Calculated properties

formula; symmetry; theory; cell volume per atom [Å³/atom]
monoclinic Cu3 Ni2 S12; P2/m; r2SCAN+rVV10; 16.5